Computed values

Compound  System  Functional  Remark  Result
a-SiO2 (4.1 OH/nm²)  reaction [C6H5O]* + HfCl4 → Cl* + [C6H5O]HfCl3 at a full inhibitor layer of phenol (bound by phenol + OH* → C6H5O* + H2O; 4.1 per nm²), lateral cell area 1.45 nm², under 10 Pa of gas  transition-state theory on rev-vdW-DF2//r2SCAN+rVV10  not checked against measurements; one patch of a glass that a learned potential made; the slab has a lower form; with estimated vibrations  common logarithm of the net per-site reaction rate in s⁻¹ at 150 °C, competition from other reactions ignored -25.2; common logarithm of the net per-site reaction rate in s⁻¹ at 250 °C, competition from other reactions ignored -20.6; common logarithm of the net per-site reaction rate in s⁻¹ at 350 °C, competition from other reactions ignored -17.4
bare TiN(100) surface  Mo(CO)6 adsorbed on a full inhibitor layer of butanoic acid (bound by nPrCOOH → C4H7O2* + ½ H2; 5.6 per nm²), lateral cell area 1.78 nm², under 10 Pa of gas  transition-state theory on optB88-vdW//r2SCAN+rVV10  not checked against measurements; with estimated vibrations  log10 of the equilibrium fractional coverage by the intact molecule at 250 °C, ignoring reactions -7.4
amorphous HfO2 with 6.7 OH per nm²  reaction Hf(NEtMe)4 → HfC12H32N4(H)* (in which the surface's O-H bond parts, with what it took from the surface in brackets; Hf(NEtMe)4 = tetrakis(ethylmethylamido)hafnium) at a full inhibitor layer of aniline (bound by aniline + OH* → C6H6N* + H2O; 4.2 per nm²), less one molecule per cell,, 1.19 nm² cell, gas at 10 Pa  transition-state theory on optB88-vdW//r2SCAN+rVV10  not checked against measurements; crowded by its periodic images; one patch of a glass that a learned potential made; the product can fall back, so it assumes a further step that takes 1 s; with estimated vibrations  common logarithm of the net per-site reaction rate in s⁻¹ at 150 °C, competition from other reactions ignored -1.6; common logarithm of the net per-site reaction rate in s⁻¹ at 250 °C, competition from other reactions ignored -4.8; common logarithm of the net per-site reaction rate in s⁻¹ at 350 °C, competition from other reactions ignored -7.0
bare Ru(0001)  tricarbonyl(trimethylenemethane)ruthenium adsorbed on a full inhibitor layer of 1-octanethiol (bound by OctSH → C8H17S* + ½ H2; 5.7 per nm²), 1.57 nm² cell, gas at 10 Pa  transition-state theory on r2SCAN+rVV10  not checked against measurements; with estimated vibrations  log10 of the equilibrium fractional coverage by the intact molecule at 250 °C, ignoring reactions -11.4
clean (110) surface of tungsten  reaction Mo(cht)(CO)3 → C10H7MoO3* + H* (by C-H scission; Mo(cht)(CO)3 = tricarbonyl(cycloheptatriene)molybdenum) at a full inhibitor layer of aniline (bound by aniline → C6H6N* + ½ H2; 2.7 per nm²), lateral cell area 1.48 nm², under 10 Pa of gas  transition-state theory on r2SCAN+rVV10  not checked against measurements; assumes that the H is carried off; from a constrained structure, not a true saddle; with estimated vibrations  common logarithm of the net per-site reaction rate in s⁻¹ at 150 °C, competition from other reactions ignored -8.0; common logarithm of the net per-site reaction rate in s⁻¹ at 250 °C, competition from other reactions ignored -7.4; common logarithm of the net per-site reaction rate in s⁻¹ at 350 °C, competition from other reactions ignored -6.9
β-Si3N4(0001) with 6.0 OH and 6.0 NH per nm², carrying the product of O-H* + Mo(PhEt)2 → O-Mo(PhEt)(PhEt·H)*  reaction Mo(PhEt)(PhEt·H)* + H2 → MoH(PhEt)* + PhEt·H2, 1.50 nm² supercell  ωB97M-V//r2SCAN+rVV10  not checked against measurements; a higher saddle may lie on the way; a lower path may exist; the reference surface relaxed to a lower form; the slab has a lower form; the surface rearranged as it relaxed  activation barrier from the adsorbed state 1.38 eV; ETS relative to the separated reactants 1.29 eV
bare Cu(111)  H2O adsorbed on a full inhibitor layer of benzenethiol (bound by PhSH → C6H5S* + ½ H2; 5.4 per nm²), 1.48 nm² cell  rev-vdW-DF2//r2SCAN+rVV10  r2SCAN+rVV10 missed its lab check on layers' densities and losses; includes a rearrangement of the surface  E_ads of the molecule (negative = bound) 0.14 eV
amorphous Si2N2O substrate exposing 1.7 NH2, 3.4 OH and 3.4 NH sites per square nanometer  reaction O-H* + Hf(OtBu)4 → O-Hf(OtBu)3* + tBuOH (Hf(OtBu)4 = tetrakis(tert-butoxo)hafnium), lateral cell area 1.18 nm², under 10 Pa of gas  transition-state theory on ωB97M-V//r2SCAN+rVV10  r2SCAN+rVV10 missed its lab check on sticking probabilities; a lower, reacted state exists; crowded by its periodic images; its edge-sharing tetrahedra may be unusually reactive; one patch of a glass that a learned potential made; the slab has a lower form  Arrhenius activation energy of the surface reaction starting from the adsorbed state at 250 °C 0.33 eV; common logarithm of the forward reaction rate coefficient (per second, from the adsorbed state) at 250 °C 9.4; log10 of the rate constant of the reverse reaction in s⁻¹ at 250 °C 10.4; log10 of the fraction of impinging molecules that react at 250 °C -0.2
bare TiC(100) surface  reaction Ru(tmm)(CO)3 → Ru(tmm)(CO)2* + CO* (Ru(tmm)(CO)3 = tricarbonyl(trimethylenemethane)ruthenium) at a full inhibitor layer of butanethiol (bound by BuSH → C4H9S* + H*; 2.5 per nm²), less one molecule per cell,, lateral cell area 1.21 nm², under 10 Pa of gas  transition-state theory on rev-vdW-DF2//r2SCAN+rVV10  not checked against measurements; with estimated vibrations  common logarithm of the forward reaction rate coefficient (per second, from the adsorbed state) at 250 °C 3.8
amorphous Al2O3 with 7.2 OH per nm²  reaction O-H* + MoCl5 → O-MoCl4* + HCl at a full inhibitor layer of phenylphosphonic acid (bound by PhPO3H2 + OH* → PC6H6O3* + H2O; 3.6 per nm²), less one molecule per cell,, 1.11 nm² cell, gas at 10 Pa  transition-state theory on rev-vdW-DF2//r2SCAN+rVV10  not checked against measurements; one patch of a glass that a learned potential made; the slab has a lower form; with estimated vibrations  common logarithm of the net per-site reaction rate in s⁻¹ at 250 °C, competition from other reactions ignored -5.4; common logarithm of the net per-site reaction rate in s⁻¹ at 400 °C, competition from other reactions ignored -4.7; common logarithm of the net per-site reaction rate in s⁻¹ at 550 °C, competition from other reactions ignored -4.2